Compound; Symmetry; Case; Method; Remark; Result
Ge4SSe3; P-1, No. 2; Nb on the Ge site, chemically ordered alloy, 2i lattice site, coordination shell of 1 S and 2 Se with mean radius 2.53 Å; DD-RSH-CAM; less sure for a partly filled d or f shell; "E(0/+) - E_VBM 0.57 eV; E_CBM - E(0/+) 0.84 eV; E(-/0) - E_VBM 1.24 eV; E_CBM - E(-/0) 0.17 eV"
diamond cubic silicon; Fd-3m, No. 227; Pt–Li complex (Pt_Si–Li_i), spin magnetic moments of 1 and 2 μB in charge states 0 and -1, respectively; DD-r2SCAN; the spin is unsure; "E(-/0) - E_VBM 0.86 eV; E_CBM - E(-/0) 0.28 eV"
CuAu-ordered GaAlAs2; P-4m2; interstitial Si, an ordered alloy; DD-RSH-CAM; "a lower state may be missing; a charge may not be stable; this method missed its lab check"; "E(2-/0) - E_VBM 1.83 eV; E_CBM - E(2-/0) 0.18 eV"
BN; F-43m; C on N's site, net spin 1 μB at charge 0 and 0 μB at charge -1; HISS; this method missed its lab check; "E(-/0) - E_VBM 1.35 eV; E_CBM - E(-/0) 5.30 eV"
macedonite (PTO); -; interstitial Li atom; r2SCAN with HSE06 band edges + a hydrogenic model with r2SCAN's band mass; "a lower state may be missing; the host's gap is unsure"; "E(0/+) - E_VBM 3.04 eV; E_CBM - E(0/+) 0.01 eV"
β-silicon nitride; -; interstitial Ta atom, spin magnetic moments of 2 and 3 μB in charge states +3 and +2, respectively; HISS; this method missed its lab check; "E(2+/3+) - E_VBM 1.14 eV; E_CBM - E(2+/3+) 5.48 eV"
HfO2; P42/nmc; Ag on Hf's site; r2SCAN with HSE06 band edges; "less sure for a partly filled d or f shell; the host's gap may be too narrow"; "E(-/+) - E_VBM 1.58 eV; E_CBM - E(-/+) 4.78 eV; E(2-/-) - E_VBM 1.80 eV; E_CBM - E(2-/-) 4.56 eV; E(3-/2-) - E_VBM 2.44 eV; E_CBM - E(3-/2-) 3.93 eV"
alpha-aluminum oxide; -; Re on the Al site, spin magnetic moments of 1 and 0 μB in charge states -3 and -4, respectively; HISS; "one charge is never the lowest (negative U); an unsure charge correction; this method missed its lab check"; "E(4-/3-) - E_VBM 7.66 eV; E_CBM - E(4-/3-) 1.78 eV"
HfZrO4 (HZO); P2_1, No. 4; Ba on the Zr site, ordered alloy; r2SCAN with HSE06 band edges + a polaron self-interaction correction; "a charge may not be stable; the host's gap may be too narrow; the carriers probably lie mostly on the host's atoms"; "E(-/0) - E_VBM 1.36 eV; E_CBM - E(-/0) 4.35 eV; E(2-/-) - E_VBM 1.55 eV; E_CBM - E(2-/-) 4.15 eV"
1T-hafnium disulphide; P-3m1, No. 164; Pd on the Hf site; DD-RSH-CAM; "less sure for a partly filled d or f shell; a lower state may be missing"; "E(-/0) - E_VBM 1.21 eV; E_CBM - E(-/0) 0.86 eV; E(2-/-) - E_VBM 1.64 eV; E_CBM - E(2-/-) 0.42 eV"
AsGeSe; Pnna, No. 52; interstitial Au atom; HSE06; "a lower state may be missing; spin-orbit coupling matters here, and is left out; less sure for a partly filled d or f shell; this method missed its lab check"; "E(-/+) - E_VBM 1.92 eV; E_CBM - E(-/+) 0.37 eV"
C-type yttria; -; Mn on the Y site, 6-fold O-coordinated Y site, mean distance 2.28 Å, total magnetic moment 3 μB for q = +1 and 4 μB for q = 0; HISS; this method missed its lab check; "E(0/+) - E_VBM 2.11 eV; E_CBM - E(0/+) 4.31 eV"
bixbyite indium(III) oxide; Ia-3, No. 206; Mo–H complex (Mo_In–H_i), 6-fold O-coordinated In site, mean distance 2.19 Å, total magnetic moment 1 μB for q = +3 and 2 μB for q = +2; HSE06; the pair isn't bound at some charges; "E(2+/3+) - E_VBM 2.00 eV; E_CBM - E(2+/3+) 0.61 eV"
Al7BN8; Cm; interstitial Ar, an ordered alloy; DD-RSH-CAM; "the carriers may be the host's own; a lower state may be missing; the guest may have taken a host atom's site; this method missed its lab check"; "E(3+/4+) - E_VBM 0.63 eV; E_CBM - E(3+/4+) 5.26 eV; E(2+/3+) - E_VBM 1.73 eV; E_CBM - E(2+/3+) 4.17 eV; E(0/2+) - E_VBM 3.17 eV; E_CBM - E(0/2+) 2.72 eV"
α-gallium(III) oxide; R-3c, No. 167; interstitial Au atom; HSE06; "a lower state may be missing; spin-orbit coupling matters here, and is left out; less sure for a partly filled d or f shell; the host's gap may be too narrow; the guest may have taken a host atom's site; this method missed its lab check"; "E(3+/4+) - E_VBM 1.42 eV; E_CBM - E(3+/4+) 3.22 eV"
diamond-cubic germanium; Fd-3m, No. 227; C–N complex (C_Ge–N_Ge), total spin moment of 0 μB in the -1 charge state and 1 μB in the -2 charge state, with a metastable structure in the -1 charge state; HISS; "it has rearranged away from the named sites; one charge is never the lowest (negative U); this method missed its lab check"; "E(2-/-) - E_VBM 0.56 eV; E_CBM - E(2-/-) 0.50 eV"